Task: estimate the r2SCAN+rVV10 result for a metal-ferroelectric-metal stack of (111)-oriented Pca2_1 Hf0.5Zr0.5O2 and Rh(111) electrodes at zero bias (6 cation planes thick, ordered alloy, fcc Rh strained to fit the film, abrupt single-domain model, polarization counted from cubic fluorite, polarized from bottom to top, with one O vacancy just above cation plane 4 from the bottom (by its place in the cubic fluorite), on a site that is threefold in the bulk, one per 45 Å², neutral cell) (remark: not checked against measurements; the defect may be spread over several sites).
Answer: Bader electron transfer ΔN (defect → bottom-electrode atoms) 0.65 and Bader electron transfer ΔN (defect → top-electrode atoms) 0.18

Q: What does optB88-vdW//rev-vdW-DF2 give for the loss of one H atom from adsorbed (CH3)3CNH2 to the Rh(111) surface, leaving CH3C(CH2)(CH3)NH2* and H*, at a PF3 precoverage of 3.0 per nm² (1.01 nm² of surface per periodic cell) (remark: the same calculation in rev-vdW-DF2 missed its lab check on clean surfaces' barriers)?
A: The intrinsic activation energy of the surface step, from the adsorbed reactant is 0.98 eV and the transition-state destabilization relative to the clean surface, both energies referenced to the gas (positive = less stable) is -0.11 eV.

Q: What does harmonic transition-state theory on RPBE//rev-vdW-DF2 give for the reaction H2* + Cl* → HCl* + H* on Ni-terminated δ-Ni2Si(100) (axes b < a < c) precovered with 5.7 Cl per nm² (1.05 nm² of surface per periodic cell)?
A: The log10 k_fwd (s⁻¹ per site, unit coverages) at 200 °C is 3.1, the log10 k_fwd (s⁻¹ per site, unit coverages) at 300 °C is 4.7 and the log10 k_fwd (s⁻¹ per site, unit coverages) at 400 °C is 5.9.

Task: estimate the r2SCAN+rVV10 result for polar orthorhombic (Pca21) Hf0.5Zr0.5O2 with Mg on 6.25% of the cation sites and Nb on 12.5% of the cation sites (zero stress, single Hf13Zr13Nb4Mg2O64 SQS, lowest-energy unconstrained switching path found, 32 f.u. reversed).
Answer: VTS per cation 33.50 Å^3 and theoretical E_gap (at the transition state) 3.47 eV

Task: estimate the r2SCAN meta-GGA result for Sn on C's site at the 30° Shockley partial in C (space group Fd-3m) (Burgers vector 1/6⟨112⟩, line along ⟨110⟩, glide plane (111), core structure: glide set, with its core atoms paired along the line, one defect per 10.1 Å of line).
Answer: shortest interatomic distance from Sn in the bulk crystal (charge state 0) 1.88 Å, Löwdin atomic charge on Sn in the bulk (q = 0) 1.38 e and relaxation volume in the bulk, charge state 0 17.1 Å^3

Task: estimate the r2SCAN+rVV10 result for the reaction Si-O + HCl → Si-Cl + H-O of one molecule with one Si-O bond in amorphous La2Si2O7 (at one 1.61 Å bond picked for a low transition state, with the attacked Si bonded to 4 O, and the leaving O to 1 Si and 2 La at angles of 99° and 109° to the bond) (remark: a learned potential made the glass; the molecule falls apart with no barrier; the attacked bond doesn't fully break).
Answer: theoretical Γ-point band gap of the product supercell 4.65 eV

Q: What does LC-ωPBE-D3(BJ)/SMD//B3LYP-D4 give for NH2O⁻-induced Si–Si bond breaking in water at a SiH(OH)-Si edge position of the H-passivated Si10 cage mimicking Si(100) (with 3 extra explicit water molecules and 1 M etchant, via an associative route) (remark: this method missed its lab check)?
A: The Gibbs free energy of the reactant complex relative to the separated reactants at 25 °C is -18.4 kJ mol⁻¹, the Gibbs energy of activation for TS1 measured from the separated reactants (Si-O formation and H transfer, 25 °C) is 23.2 kJ mol⁻¹, the G_rel of the 1st intermediate (adduct, T = 25 °C, referenced to separated reactants) is -5.4 kJ mol⁻¹, the ΔG‡ of TS2 (Si–Si scission, 25 °C) measured from the separated reactants is 18.0 kJ mol⁻¹, the second-intermediate free energy referenced to the free reactants (bond broken, entering group bonded to the centre, 25 °C) is 7.2 kJ mol⁻¹ and the free energy of the third activated complex (H transfer) relative to the sum of the individual reactant free energies at 25 °C is 19.7 kJ mol⁻¹.

Task: estimate the PBEsol ΔSCF on r2SCAN geometries result for the complex formed by Bi on a lattice site and As on a lattice site in diamond-cubic germanium (at the measured lattice, charge 0, atom: Ge with 1 As at 2.44 Å and 3 Ge at 2.45 to 2.46 Å, 2.4 Å from the defect) (remark: such values missed their lab check; one k-point can split like atoms by about 0.3 eV).
Answer: ΔBE(Ge 2p) vs. defect-free bulk 0.04 eV

Task: estimate the r2SCAN+rVV10 result for the etch step (*NH)2(*O)SiF + HF(g) + NH3(g) → (*NH)(*O)SiF2 + *NH2 + NH3(g) (HF breaking the Si-N back bond, with NH3 as the proton's relay) on amorphous Si2N2O with surface concentrations [NH2] = 1.7 nm⁻², [OH] = 3.4 nm⁻² and [NH] = 3.4 nm⁻² (on the Si atom starting with Si–F (1.59 Å), Si–O (1.64 Å) and Si–N (1.69, 1.71 Å) bonds, rupture of the 1.71 Å bond, 1.18 nm² per cell) (remark: not checked against measurements; a proton is already shared or passed in the adsorbed state; one patch of a glass that a learned potential made; one site of one small amorphous model; the surface is metastable, as it has a lower form).
Answer: combined adsorption energy E_ads of both molecules in the pre-reaction complex (negative if favourable) -1.63 eV

Q: What does DD-PBE0 on HSE06 geometries give for the complex formed by Ti at the Si position and P at the Si position in 4H-silicon carbide (4H structure, complex on a Si k-site and a second Si k-site, net charge 0, spin state S = 1/2, approximate point group C1)?
A: The sum of C atomic spin populations is 0.10 electrons, the sum of P atomic spin populations is 0.02 electrons, the sum of Si atomic spin populations is 0.13 electrons and the sum of Ti atomic spin populations is 0.76 electrons.

Q: What does PBEsol on r2SCAN geometries give for an extra Ni atom in amorphous SiO2 with one OH group to six Si (charge 0, mean over cells' lowest sites) (remark: not checked against measurements; the glass is a bond-switching model; the glass settled further in some cells)?
A: The solution energy relative to bulk Ni is 3.34 eV and the solution energy referenced to the isolated Ni atom is -2.12 eV.

Task: estimate the RPBE result for zirconium at the coincidence-lattice interface between the (111) face of Cu and the (0001) face of Ru (1 solute per 0.72 nm², 13:12 surface unit cell match, twist angle 16.1°, Ru strain -2.7% and -2.7%) (remark: the same calculation in r2SCAN missed its lab check; an idealized interface, with no sites tried inside the Ru; the conductor would break within itself first).
Answer: Rice-Wang change in work of separation per solute atom, solute on the Ru fracture surface (negative if embrittling) 0.13 eV

Q: What does HSE06 on r2SCAN geometries give for a Ga atom (bonded to 4 O; 3.69 Å from the defect) at interstitial H (charge -1; as H on metal; nearest metals In at 1.9 Å, In at 2.0 Å, In at 2.3 Å, Ga at 3.2 Å and In at 3.3 Å) in a-In-Ga-O (cation ratio In:Ga = 2:1) (remark: such values missed their lab check; a learned potential made the glass; usually not the lowest form at this charge; the sign means little, as η is near 1)?
A: The ⁷¹Ga QCC (C_Q) is -16.3 MHz.

Task: estimate the r2SCAN meta-GGA result for Ge-doped AlP (F-43m, 7.6×10²⁰ cm⁻³, 3.12% of P sites substituted) (neutral dopants in a periodic supercell, lattice constants fixed at the undoped r2SCAN values, -43m site symmetry, without SOC) (remark: not checked against measurements; another form is close in energy, and other methods may prefer it; its carriers are neither clearly free nor bound).
Answer: magnetic moment per impurity atom 0.96 μB, on-site magnetic moment of germanium 0.17 μB and magnetic moment on the ligands of Ge 0.06 μB

Q: What does r2SCAN meta-GGA give for Y on Ni's site in amorphous Ni55W45 (mean over sites) (remark: not checked against measurements; a learned potential made the glass; some hops differ from the host atom's; only 1 site gave a value; sites were chosen for an easy hop of the host's atom)?
A: The binding energy to a neighboring Ni vacancy (positive = attractive) is -0.21 eV.

Task: estimate the r2SCAN meta-GGA result for an O atom (neighbours Ga at 1.81 Å (which has 4 O), Ga at 1.87 Å (5 O), Ga at 2.01 Å (5 O); 2.74 Å from the defect) at an O vacancy with one H 2.1 Å away (charge 0; as H on metal; the missing O was bonded to 2 Ga; the metals nearest to the vacant site are Ga at 1.2 Å, Ga at 2.2 Å, Ga at 3.2 Å, Ga at 3.5 Å and Ga at 3.5 Å) in a-Ga2O3 (remark: a learned potential made the glass; this form is never the stable one in HSE06).
Answer: s-channel spin population in the atom's projector augmented-wave sphere 0.004 electrons and α minus β p-electron population in the atom's PAW sphere 0.028 electrons

Task: estimate the PBEsol ΔSCF on r2SCAN geometries result for a Hf atom (bonded to 6 O at 2.01 to 2.31 Å and 1 F at 2.08 Å; bonded to the added F; 2.7 Å into the orthorhombic Hf0.5Zr0.5O2 from the electrode's outer plane that the polarization points towards) at F on O's site (3.8 Å into the orthorhombic Hf0.5Zr0.5O2 from the electrode's outer plane that the polarization points towards) in a stack of orthorhombic-phase Hf0.5Zr0.5O2 with TiN(111) top and bottom electrodes and 5.6 O atoms added per nm² (remark: atoms' shifts narrowly missed their lab check; one small model of the interface; the oxide has a head-to-head domain wall; without the defect, a final state screened by an electron from the metal, up to 1 eV under the poorly screened one; a final state screened by an electron from the metal, up to 1 eV under the poorly screened one; the frozen core made Hf's shifts 21% too large in test molecules).
Answer: Hf 4f core-level shift relative to the same atom in the defect-free structure -0.03 eV, Hf 4f chemical shift due to initial-state effects, relative to the same atom in the defect-free system 0.28 eV and screening part of the defect-induced Hf 4f core-level shift (same atom, with vs. without the defect) -0.31 eV

Q: What does HSE06-D3(BJ)//r2SCAN+rVV10 give for the reaction O-H* + O-Hf(OtBu)3* → (O)2Hf(OtBu)2* + tBuOH (later ligand exchange; following O-H* + Hf(OtBu)4 → O-Hf(OtBu)3* + tBuOH; the grafted Hf is bonded to two O of the surface) on hydroxylated (-111) surface of monoclinic HfO2, bearing 2.3 terminal and 2.3 bridging OH groups per square nanometre (cell cross-section 1.31 nm² parallel to the surface) (remark: not checked against measurements)?
A: The reaction energy to the separated products at the best site found is 1.92 eV.

Task: estimate the r2SCAN ΔSCF result for the complex formed by S at the N position and P at the N position in wurtzite gallium(III) nitride (charge +1, atom: S with 4 Ga at 2.23 to 2.27 Å, part of the defect) (remark: such values missed their lab check, which had only other elements).
Answer: S 2p core-level shift with respect to S_N in the +1 charge state -0.04 eV, initial-state contribution to the S 2p core-level shift relative to substitutional S on the N site in charge state +1 0.00 eV and final-state relaxation contribution to the S 2p BE shift (reference: S on the N sublattice at charge +1) -0.04 eV

Task: estimate the r2SCAN meta-GGA result for interstitial P in RhSi (space group Pnma) (another low site, P takes a site of Si and pushes that atom out, P next to 6 Rh and 2 Si, host Si displaced off the lattice sites, 0.07 Å from the nearest ideal Si site).
Answer: shortest P-Rh interatomic distance 2.34 Å and shortest P-Si interatomic distance 2.60 Å

Task: estimate the GGA-PBEsol result for diffusion of the O interstitial or interstitialcy along the Σ11 (113)[1-10] symmetric tilt grain boundary in rock-salt TiN (remark: not checked against measurements).
Answer: segregation energy relative to the same defect in bulk TiN (negative = favourable) -6.11 eV

Task: estimate the HSE06 on r2SCAN geometries result for a Zn atom (bonded to 4 O; 2.48 Å from the defect) at an O vacancy holding two H (charge +2; as one H on metal and a hydroxyl; the missing O was bonded to 4 In; nearest metals In at 2.1 Å, In at 2.3 Å, In at 2.3 Å, In at 2.6 Å and Ga at 3.5 Å) in In-Ga-Zn oxide (amorphous, 3:1:2 metal atomic ratio) (remark: such values missed their lab check; a learned potential made the glass).
Answer: ⁶⁷Zn quadrupolar coupling constant C_Q -22.0 MHz

Q: What does r2SCAN meta-GGA give for a Ga atom (with a share of the trapped electrons; neighbours O at 1.85, 1.87 and 1.96 Å; nearest metal Zn at 2.64 Å; 1.7 Å from the defect) at an O vacancy (charge 0; the missing O was bonded to 2 Ga and 1 Zn; nearest metals Zn at 1.6 Å, Ga at 1.7 Å, Ga at 1.7 Å, Ga at 3.2 Å and Ga at 3.7 Å) in a-Ga-Zn-O (cation ratio Ga:Zn = 5:1) (remark: such values missed their lab check; a learned potential made the glass)?
A: The ⁷¹Ga QCC (C_Q) is 15.9 MHz and the EFG tensor asymmetry is 0.28.

Q: What does ωB97M-V//ωB97X-D3(BJ) give for gaseous Rh(NH2)Cl2?
A: The spin multiplicity of the ground state is 3.